Q: What does r2SCAN on PBEsol geometries give for fluorine atoms randomly occupying ruthenium lattice sites in AlRu in Pm-3m (11.8 defects per 100 lattice sites, i.e. 24% of the Ru sublattice) (remark: the lattice partly rebuilt itself on relaxing)?
A: The density of states at the Fermi level is 0.57 states/(eV atom).